Calculated properties

Calculations on hexagonal diamond Si in P63/mmc with PET-OMAD-S (machine-learned potential) yield a softest optical mode frequency at q = 0 (negative if unstable) of 83.96 1/cm. Calculations on Zn2HgSeTe2 in No. 119 with GGA-PBEsol yield a softest optical mode frequency at q = 0 (negative if unstable) of 27.06 1/cm. Calculations on BaCaZr2O6 in No. 123 (on the lattice of BaSrZr2O6) with MACE-MPA-0 (machine-learned potential) yield a softest optical mode frequency at q = 0 (negative if unstable) of -140.6 1/cm. With SevenNet-l3i5 (machine-learned potential), we obtain for Ta2Nb2CN3 in No. 187 a softest optical mode frequency at q = 0 (negative if unstable) of 79.38 1/cm. With GGA-PBEsol, we obtain for Ac2ZnPb in Fm-3m a softest optical mode frequency at q = 0 (negative if unstable) of 81.37 1/cm. Calculations on ordered Zr0.5Ti0.5Si in No. 59 with PET-OMat-S (machine-learned potential) yield a softest optical mode frequency at q = 0 (negative if unstable) of 43.70 1/cm. With Stillinger-Weber (force field), we obtain for Cd2HgS2Se in No. 156 (+1.6% biaxial strain in the (0001) plane, other dimensions held) a softest optical mode frequency at q = 0 (negative if unstable) of 54.41 1/cm. Calculations on ordered Ge0.25Si0.75 in No. 115 with GGA-PBE yield a softest optical mode frequency at q = 0 (negative if unstable) of 122.3 1/cm.